Calculated properties

r²SCAN+rVV10 predicts that the reaction Zr-O + HBr → Zr-Br + H-O of one molecule with one Zr-O bond in amorphous ZrO2 (at one 2.18 Å bond picked as typical, with the attacked Zr bonded to 7 O, and the leaving O to 3 Zr at angles of 102° and 103° to the bond, at the transition state) (remark: a learned potential made the glass; other bonds change too; the attacked bond doesn't fully break) has an attacked-Zr Bader charge of 2.63 e, a Bader charge on the leaving O atom of -1.25 e, a Bader charge of the bromine from the molecule of -0.25 e and a partial charge (Bader) on the transferred H of 0.12 e.

r²SCAN+rVV10 + transition-state theory with a kT/h prefactor gives V_O near the SiO2/Ge(001) interface (0.5 Å into the amorphous SiO2 from interface 1, total charge 0, reaction: Si-Ge + H2O → Si-OH + H-Ge) (remark: one path at one site in one model; may include a change elsewhere in the stack; more than one step, with one saddle converged; not checked against measurements) a common logarithm of the forward rate coefficient in s⁻¹, with zero-point correction, at 125 °C of 0.6, a common logarithm of the forward rate coefficient in s⁻¹, with zero-point correction, at 400 °C of 5.8, a log10 of the reverse-reaction rate per second with zero-point vibrational energy correction, 125 °C of -4.1 and a log10 of the reverse-reaction rate per second with zero-point vibrational energy correction, 400 °C of 3.1.